With DFT (PBEsol), we obtain for ScInAl₂O₆ (space group R3) (remark: doubtful: it includes the strain energy of another functional's geometry) an energy of mixing from ScAlO3 and InAlO3 in the R32 structure of -0.090 meV/atom.